Computed values

titanium tantalum oxide glass (Ti₀.₈₃Ta₀.₁₇O₂.₀₈₅) was studied in r2SCAN with HSE06's shift (remark: a learned potential made the glass), where its computed Tauc gap equals 3.98 eV and its refractive index at 633 nm equals 2.405.

Within r²SCAN, titanium hafnium strontium tantalum oxide glass (Ti₀.₅₉Hf₀.₂₁Sr₀.₁₃Ta₀.₀₇O₁.₉₀₅) (remark: a learned potential made the glass) is found to have a static dielectric constant of 20.9.

Within r2SCAN+rVV10, Zr-Ti-O glass (cation ratio Zr:Ti = 61:39) (remark: a learned potential made the glass) is found to have a density of 4.986 g/cm³, a Young's modulus of 143 GPa, a mean coordination of the cations of 6.31, a mean bond length of 2.070 Å and a formation energy of -3.53 eV/atom.

indium silicon germanium oxide glass (In₀.₇₇Si₀.₁₇Ge₀.₀₆O₁.₆₁₅) was studied in r²SCAN (remark: a learned potential made the glass), where its static dielectric constant equals 13.5.

Within r2SCAN with HSE06's shift, Si₀.₄₇₄C₀.₂₃₁N₀.₂₉₅:H glass (22 at.% H, ρ = 2.728 g/cm³) (remark: a learned potential made the glass; this method failed a lab check: refractive index) is found to have a refractive index at 633 nm of 2.384.

amorphous La74Al15Zr6Hf5 oxide was studied in r²SCAN (remark: a learned potential made the glass), where its static dielectric constant equals 26.3.

As-Sb-Te glass (33 at.% Sb and 33 at.% Te, balance As) was studied in r2SCAN with HSE06's shift (remark: a learned potential made the glass; this method failed a lab check: Tauc gap, between like materials), where its computed Tauc gap equals 0.515 eV.

Within r2SCAN with HSE06's shift, zinc tin germanium tungsten oxide glass (Zn₀.₄₆Sn₀.₂₃Ge₀.₁₇W₀.₁₄O₁.₆₈) (remark: a learned potential made the glass) is found to have a computed Tauc gap of 3.47 eV and a refractive index at 633 nm of 1.978.

SiSrON glass (35 at.% Si, 7.2 at.% Sr, 19.1 at.% O and 38.7 at.% N) was studied in r²SCAN (remark: a learned potential made the glass), where its static dielectric constant equals 8.62.

Within r2SCAN+rVV10, Se-As-Ge-Te glass (17 at.% As, 14 at.% Ge and 12 at.% Te, balance Se) (remark: a learned potential made the glass) is found to have a density of 4.528 g/cm³, a Young's modulus of 15.7 GPa, a mean coordination of 2.46, a mean bond length of 2.444 Å and a formation energy of -0.0875 eV/atom.

tantalum aluminum barium oxide glass (Ta₀.₅Al₀.₃₃Ba₀.₁₇O₁.₉₁₅) was studied in r²SCAN (remark: a learned potential made the glass), where its static dielectric constant equals 12.9.

Within r²SCAN, IGZO glass (In:Ga:Zn = 39:35:26) (remark: a learned potential made the glass) is found to have a static dielectric constant of 15.1.